When the etch step (*Si)GeF3 + HCl(g) → *SiH + GeClF3(g) (HCl breaking the last Ge-Si back bond) on H-covered Si(111) with one adatom bound to each topmost Si (1.15 nm² supercell) is calculated with rev-vdW-DF2//r2SCAN+rVV10 (remark: not checked against measurements), the energy of adsorption before reaction (negative = favourable) is -0.26 eV, the net energy change from isolated reactants to isolated products is 0.31 eV, the ΔE_rxn from isolated reactants to adsorbed products (before desorption) is 0.09 eV and the desorption energy E_des of the volatile product is 0.22 eV.